Relaxed structures from a DFT study of the reaction Rh(EtCp)(chd)* + O* → Rh(EtCp)* + cyclo[CH(O)CHCH2CH2CHCH]* on Rh(211) precovered with 7.9 O per nm²

They can include metastable forms and reference structures, such as a clean host or a free molecule. Learned potentials proposed many of the starting structures, and made any amorphous part.

A slab (O14Rh120), relaxed in rev-vdW-DF2 with the first 60 atoms held:
134
Lattice="13.4753 0 0 -2.6951 13.2031 0 0 0 27.5" pbc="T T F"
Rh 6.738 0 6
Rh -0.27 1.32 6
Rh 6.199 2.641 6
Rh -0.808 3.961 6
Rh 5.66 5.281 6
Rh -1.347 6.601 6
Rh 5.121 7.922 6
Rh -1.887 9.242 6
Rh 4.582 10.562 6
Rh -2.426 11.883 6
Rh 2.156 0.44 6.778
Rh 8.624 1.76 6.778
Rh 1.617 3.081 6.778
Rh 8.085 4.401 6.778
Rh 1.078 5.721 6.778
Rh 7.546 7.042 6.778
Rh 0.539 8.362 6.778
Rh 7.007 9.682 6.778
Rh 0 11.002 6.778
Rh 6.468 12.323 6.778
Rh 11.05 0.88 7.556
Rh 4.043 2.2 7.556
Rh 10.511 3.521 7.556
Rh 3.504 4.841 7.556
Rh 9.972 6.161 7.556
Rh 2.965 7.482 7.556
Rh 9.433 8.802 7.556
Rh 2.426 10.122 7.556
Rh 8.894 11.443 7.556
Rh 1.887 12.763 7.556
Rh 0 0 8.334
Rh 6.468 1.32 8.334
Rh -0.539 2.641 8.334
Rh 5.929 3.961 8.334
Rh -1.078 5.281 8.334
Rh 5.39 6.601 8.334
Rh -1.617 7.922 8.334
Rh 4.851 9.242 8.334
Rh -2.156 10.562 8.334
Rh 4.312 11.883 8.334
Rh 8.894 0.44 9.112
Rh 1.887 1.76 9.112
Rh 8.355 3.081 9.112
Rh 1.347 4.401 9.112
Rh 7.816 5.721 9.112
Rh 0.808 7.042 9.112
Rh 7.277 8.362 9.112
Rh 0.27 9.682 9.112
Rh 6.738 11.002 9.112
Rh -0.269 12.323 9.112
Rh 4.312 0.88 9.89
Rh 10.78 2.2 9.89
Rh 3.773 3.521 9.89
Rh 10.241 4.841 9.89
Rh 3.234 6.161 9.89
Rh 9.702 7.482 9.89
Rh 2.695 8.802 9.89
Rh 9.163 10.122 9.89
Rh 2.156 11.443 9.89
Rh 8.624 12.763 9.89
Rh 6.736 0.018 10.623
Rh 6.187 2.654 10.617
Rh 12.666 3.927 10.644
Rh 5.644 5.301 10.627
Rh 12.117 6.574 10.648
Rh 4.568 10.575 10.645
Rh 11.045 11.863 10.645
Rh 13.194 1.292 10.683
Rh 5.103 7.947 10.676
Rh 11.584 9.201 10.674
Rh 2.117 0.4 11.433
Rh 8.6 1.762 11.423
Rh 1.606 3.073 11.406
Rh 8.058 4.421 11.377
Rh 1.081 5.709 11.392
Rh 7.525 7.067 11.402
Rh -0.003 10.989 11.395
Rh 6.478 12.337 11.406
Rh 0.498 8.346 11.508
Rh 6.956 9.708 11.461
Rh 1.891 12.76 12.147
Rh 11.039 0.883 12.179
Rh 4.013 2.19 12.163
Rh 10.496 3.53 12.163
Rh 3.497 4.833 12.175
Rh 9.942 6.186 12.153
Rh 2.968 7.452 12.17
Rh 9.415 8.813 12.176
Rh 2.402 10.127 12.184
Rh 8.874 11.443 12.173
Rh -1.031 5.155 12.95
Rh 6.448 1.397 12.955
Rh 5.939 4.009 12.986
Rh 5.39 6.624 13.025
Rh 11.298 10.445 12.988
Rh 4.267 11.981 12.952
Rh 12.913 2.546 13.069
Rh 11.864 7.781 13.127
Rh 4.794 9.313 13.116
Rh 10.782 13.063 13.125
Rh 1.952 1.634 13.739
Rh 8.301 3.203 13.664
Rh 7.76 5.748 13.671
Rh 7.176 8.397 13.72
Rh 0.827 6.914 13.814
Rh 6.721 11.083 13.849
Rh -0.205 12.263 13.826
Rh 8.832 0.644 13.866
Rh 0.281 9.552 13.886
Rh 1.443 4.212 14.181
Rh 4.445 0.908 14.448
Rh 10.68 2.513 14.514
Rh 3.994 3.377 14.477
Rh 10.302 5.003 14.453
Rh 3.388 6.033 14.539
Rh 9.551 7.563 14.61
Rh 2.748 8.583 14.636
Rh 9.222 10.282 14.639
O -1.114 10.697 14.625
O 5.289 12.244 14.6
O 0.519 2.532 14.726
O -0.088 5.363 14.658
Rh 2.405 11.373 14.669
O 10.219 12.132 14.81
Rh 8.587 13.145 14.757
O 11.234 6.759 14.864
O 4.003 10.022 14.852
O 8.209 8.712 15.352
O 1.075 12.585 15.41
O 9.897 1.067 15.532
O 1.982 7.063 15.486
O 1.405 9.804 15.515
O 7.808 11.407 15.5
O 2.87 4.428 15.618
